Computed values

r²SCANh run on Cu₂NiO₅Si (C2/m, #12) finished: formation energy = -1.69 eV per atom
r²SCAN+rVV10 run on AlGeSb (P3̄m1, #164) finished: formation energy = 0.00 eV per atom
vdW-DF3-opt2 run on Al₂HgS₂ (R3̄m, #166) finished: formation energy = -0.73 eV per atom
r2SCAN run on Fe₃Ga₂Mn₃ (Pmmm, #47) finished: formation energy = -0.11 eV per atom
r2SCAN run on Ge₇MoO₃₂Zr₈ (I4̄, #82) finished: formation energy = -2.79 eV per atom
PBEsol run on Cr3B4 (Immm) finished: formation energy = -0.51 eV per atom [experiment: formation enthalpy = -281.2 kJ/mol (orthorhombic, 298 K)]
r2SCAN run on Rh₃Zr₇ (P6₃mc, #186) finished: formation energy = -0.53 eV per atom
PBEsol run on antiperovskite CSc₃Sn finished: formation energy = -0.86 eV per atom
r2SCAN run on Ta4Mo3Ir (Pmmm) finished: formation energy = -0.36 eV per atom
r2SCAN run on Ag₃₀FMg₂ (P4/mmm, #123), NSP calculation finished: formation energy = -0.12 eV per atom
HSEsol run on O₁₂Sc₄Ti₃ (P1̄, #2) finished: formation energy = -3.58 eV per atom
r2SCAN run on Mn2RhTe6 (P-31m) finished: formation energy = -0.40 eV per atom
r²SCAN+rVV10 run on BiPd₂Se (P6̄m2, #187) finished: formation energy = -0.31 eV per atom
r2SCAN run on Sc3Cu (Pnma) finished: formation energy = -0.13 eV per atom
r²SCAN+rVV10 run on C₃₂Ni₇O₃₂Pb (P1, #1) finished: formation energy = -0.58 eV per atom
r2SCAN run on TmCoGe (Pnma) finished: formation energy = -0.68 eV per atom
r2SCAN run on geikielite (MgTiO3) (R-3) finished: formation energy = -3.26 eV per atom [experiment: formation enthalpy = -1573 kJ/mol (geikielite, rhombohedral, 298 K)]
r2SCAN run on TcV₈ (R3̄, #148) finished: formation energy = -0.14 eV per atom
r²SCAN+rVV10 run on Ag₆CdCl₈ (Fm3̄m, #225) finished: formation energy = -0.82 eV per atom
r2SCAN run on AlSe₃Y₄ (I4/mmm, #139) finished: formation energy = -1.65 eV per atom
r2SCAN run on Cu₄O₂P₄Th₃ (I4/mmm, #139) finished: formation energy = -1.63 eV per atom
r²SCAN+rVV10 run on Ga4Al2O9 (C2/m) finished: formation energy = -2.55 eV per atom
HSE06+D3 run on RuS₁₆W₇ (Cm, #8), NSP calculation finished: formation energy = -0.78 eV per atom
r2SCAN run on AgGa₂NaO₄ (I4̄, #82) finished: formation energy = -1.69 eV per atom
optB86b-vdW run on Ca₂CdN₂ (I4/mmm, #139) finished: formation energy = -0.71 eV per atom
r²SCAN+rVV10 run on Sc3TlO (Pm-3m) finished: formation energy = -1.58 eV per atom
r²SCAN+rVV10 run on D019 InTi₃ (P6₃/mmc, #194) finished: formation energy = -0.19 eV per atom
r2SCAN run on Ba₂O₅Ta (Pnma, #62) finished: formation energy = -2.98 eV per atom
r2SCAN run on Co₄GaTi₃ (R3̄m, #166) finished: formation energy = -0.46 eV per atom
r2SCAN run on MnZn₈ (I4/mmm, #139) finished: formation energy = -0.02 eV per atom
r2SCAN run on Ag₃Ir (Cmmm, #65) finished: formation energy = 0.17 eV per atom
r²SCAN+rVV10 run on cinnabar-type mercury selenide (P3₂21, #154) finished: formation energy = -0.25 eV per atom [experiment: HgSe (F-43m): formation enthalpy = -10.35 kcal/mol (298 K)]